DFT results

Compound	Symmetry	Theory	Remark	Magnetic moment [μB/atom]
FeNi4Pt4Au2	R-3m	DFT (r2SCAN)	the magnetic order is undecided	0.69